PtSb2 (space group Fm-3m)
functional: rMS-RPBEl
density of states N(E) averaged over approximately E_F ± 0.2 eV: 0.320 states/eV per atom

ScMnCo4 (space group F-43m, #216)
functional: PBEsol
enthalpy of formation: -0.15 eV/atom